DFT results

gaseous Ti(NMe2)3(O2CH)⁺, doublet, cation of: tris(dimethylamido)(formato)titanium by ωB97X-D3(BJ) -> largest N–Ti–O bond angle 147 degrees, ∠O–Ti–O 63 degrees